Calculated properties

Q: What does RPBE//rev-vdW-DF2 give for (CH3)3CNH2(ads) → (CH3)3CNH(ads) + H(ads) on the W(110) surface (remark: not checked against measurements)?
A: The reaction energy at infinite separation of the adsorbed species is -0.61 eV.

Task: estimate the BEEF-vdW on rev-vdW-DF2 geometries result for an ordered monolayer of the sulfonic acid C8H18O3S (R-SO3H → RSO3* + H*, R = octyl, H* on a surface anion) on bare monoclinic HfO2(-111) (2.29 molecules per nm², 1 per cell) (remark: this kind of calculation missed its lab check; such changes were mostly too negative).
Answer: work function shift ΔΦ on coating (vacuum-level step, excluding band bending) -1.27 eV

Task: estimate the rev-vdW-DF2 result for the reaction Ru(EtCp)(dmpd)* + O* → Ru(CH3C(CH2)CHC(CH2)CH2)(EtCp)* + OH* on Ru(10-15) (dmpd: 2,4-dimethylpentadienyl) (remark: this method missed its lab check; the barrier may be too low, as DFT didn't follow the whole path; the barrier may be far too high, as the path may not begin at the reactant's lowest pose).
Answer: E_act vs. separately adsorbed reactants 2.05 eV

Q: What does r2SCAN+rVV10 give for the reaction Si2Cl6 → Si(SiCl3)Cl2* + Cl* at a full inhibitor layer of butanethiol (bound by BuSH → C4H9S* + ½ H2; 6.1 per nm²), less one molecule per cell, on clean copper (111) surface (surface cell area 1.48 nm²)?
A: The Si–Cl distance between the reacting atoms in the transition state is 2.22 Å and the Cl–Cu distance between the reacting atoms in the transition state is 3.23 Å.

Task: estimate the B3LYP-D4/C-PCM result for In-O bond breaking by HCl(aq) in In2O3 modeled as an In(OH)2(H2O)-OIn(OH)2(H2O) cluster (3 additional explicit water molecules, 1 M preassociated etchant, incoming ligand binds to the metal first) (remark: this method missed its lab check; the metal has fewer neighbors than in many solids, so may react far more easily than its film; the metal may hold too few waters; ωB97M-V's barriers on metals are below measured ones; forms with a further bridge, which can be much lower, were left out).
Answer: G(top) − G(bottom) at 25 °C for the two points that set the ωB97M-V barrier 31.6 kJ/mol

Q: What does rev-vdW-DF2 give for the band of the N-Si stretch of SiH3 bonded to N (mixed with the Si-N stretch of NH bonded to two Si; one mode per cell) at the reacting site after the step N-H* + SiH3(NiPr2) → N-SiH3* + HNiPr2 on β-Si3N4(0001) with 6.0 NH2 and 6.0 NH per nm² (1.5 nm² cell) (remark: not checked against measurements; the product may have lower forms)?
A: The infrared intensity I⊥ (per cell, field perpendicular to the surface plane) is 57 km/mol.

Q: What does B2GP-PLYP-D3(BJ)//ωB97X-D3(BJ) give for the dissociative (e,2e) reaction of gas-phase SeHBr leading to neutral SeBr and the H⁺ ion (remark: not checked against measurements)?
A: The 0 K thermochemical limit for the reaction is 16.46 eV.

Q: What does r2SCAN ΔSCF on r2SCAN+rVV10 geometries give for a surface O atom (bonded to Si, and to Sn of the adsorbate; 0.1 Å above the adsorbate-free surface's top heavy atom) beside the adsorbed product of the step O-H* + Sn(NMe2)4 → O-Sn(NMe2)3* + HNMe2 on (101)-oriented α-cristobalite SiO2 with a single-silanol surface concentration of 4.9 × 10¹⁴ cm⁻² (coverage 0.61 × 10¹⁴ cm⁻²) (remark: its lab check passed, but had no case like this; the product may have lower forms)?
A: The O 1s core-level binding energy (CLBE, from the surface's pre-adsorption vacuum level, aligned to one measured peak) is 537.18 eV, the O 1s core-level shift with respect to the substrate line is -0.79 eV, the O 1s XPS shift due to initial-state effects, measured from the substrate's own peak is -0.18 eV and the screening component of the substrate-referenced oxygen 1s binding-energy shift is -0.61 eV.